Formula; Symmetry; Theory; Remark; top zone-centre optical mode [cm⁻¹]
La2AlTe; Cmcm; hybrid DFT (HSE06); without LO-TO splitting; 278
InGa2P2As; I-4m2; DFT (r2SCAN); without LO-TO splitting; 356